- MgV2S2O4 (C2/m): r²SCAN effective mass of electrons 2.07 mₑ
- Au2Al2SeS3 (P1): rMS-RPBEl effective mass of electrons 0.27 mₑ
- AlGaInP3 (Cc, no. 9): optB88-vdW effective mass of electrons 0.11 mₑ
- GeMgSe4Zn (I-4, no. 82): WC effective mass of electrons 0.21 mₑ
- CuNa2NbS4 (I-42m, no. 121): GGA-PBEsol (remark: doubtful) effective mass of electrons 0.85 mₑ
- AuLaS2 (Pmma, no. 51): HSE effective mass of electrons 0.44 mₑ
- Au3VSe4 (P-43m): TASK (remark: doubtful) effective mass of electrons 1.53 mₑ
- Br3CsGa (C2/m, no. 12): GGA-PBEsol effective mass of electrons 0.60 mₑ
- As2CsRbSr2 (P4mm, no. 99): PBEsol+D3 effective mass of electrons 0.21 mₑ
- AgSe2Y (C2/m, no. 12): GGA-PBEsol effective mass of electrons 0.94 mₑ
- FrRbKH3 (C2/m): r2SCAN+rVV10 (remark: doubtful) effective mass of electrons 0.50 mₑ
- CdMgSSe (I41md, no. 109): mBJ (remark: doubtful) effective mass of electrons 0.32 mₑ
- CdZn2SeTe2 (P3m1): TASK effective mass of electrons 0.16 mₑ
- AlGa3Mg2O8 (R3m, no. 160): AM05 effective mass of electrons 0.30 mₑ
- RaGa2H6 (R3m): HSE effective mass of electrons 0.63 mₑ
- Mg5Se2Te3 (R3m, no. 160): r²SCAN effective mass of electrons 0.23 mₑ
- Mg2Rb2SnTe4 (C2/m, no. 12): GGA-PBEsol effective mass of electrons 0.43 mₑ
- Ag4Mg2S7SeSi2 (Pm, no. 6): GGA-PBEsol effective mass of electrons 0.21 mₑ
- CN2Si (Pmn21, no. 31): MS0 effective mass of electrons 0.60 mₑ
- AlCaHSn (P3m1, no. 156): LDA effective mass of electrons 0.21 mₑ
- Mg3S7Zn4 (R3m, no. 160): HSE effective mass of electrons 0.23 mₑ
- Cd4SSeTe2 (Cm, no. 8): r2SCAN+D3(BJ)-ATM effective mass of electrons 0.10 mₑ
- Cs3RbSe2 (P-4m2, no. 115): r²SCAN effective mass of electrons 0.34 mₑ
- CaCu2SSe3Sn (Cm, no. 8): r2SCAN+rVV10 effective mass of electrons 0.17 mₑ